DFT results

| formula | symmetry | functional | calculated smallest direct gap [eV] |
|---|---|---|---|
| HfLi₂Se₅Sr₂ | C2/m, #12 | r2SCAN meta-GGA | 1.359 |